DFT results

compound	symmetry	case	functional	result
BiLaO3	R3c	C interstitial	r²SCAN, against HSE06's band edges	donor ionization energy 1.66 eV; acceptor CTL w.r.t. VBM 2.73 eV; deepest defect level measured from the nearest band edge 2.03 eV
beryllium telluride (BeTe)	F-43m	Ge at the Te position	r²SCAN, against HSE06's band edges	donor ionization energy 2.35 eV